Calculated properties

HSE06 predicts that Au₅NiSb [P4/mmm, tetragonal] (remark: doubtful) has a transverse elastic wave velocity in the polycrystal of 1.321 km s⁻¹ and a θD from the mean sound velocity of 167.8 K. PBEsol gives K2MgI4 [Cmmm] a transverse elastic wave velocity in the polycrystal of 1.378 km s⁻¹ and a θD from the mean sound velocity of 128.2 K. PET-OMAD-S (machine-learned potential) gives ordered CdSn₀.₅Si₀.₅As₂ [Ama2, orthorhombic] a transverse elastic wave velocity in the polycrystal of 2.100 km s⁻¹ and a θD from the mean sound velocity of 236.4 K. PBEsol predicts that CsNaLiSb [P2₁/m, monoclinic] has a transverse elastic wave velocity in the polycrystal of 1.388 km s⁻¹ and a θD from the mean sound velocity of 138.1 K.